Sc4CNSeS (space group #10) was studied in PET-OMAD-S (machine-learned potential), where its volume equals 14.8 Å³/atom.
The (001) surface of MgSnSi2O6 (space group #15) (5.1 Å thick layer) was studied in HSE06, where its electron affinity equals 1.99 eV.
Within HISS, a neutral zirconium-site vacancy (next to 12 Mn and 4 Zr) in Zr3Mn8Ga (space group #156) (36-atom host supercell) (remark: doubtful) is found to have a net spin moment of the cell of 73.92 μB.
Within PBEsol, neutral hafnium on the vanadium site (4-fold site) in HfV6P4 (space group #187) (supercell size: 33 atoms, reference: pure elements) is found to have a defect formation energy of 1.13 eV.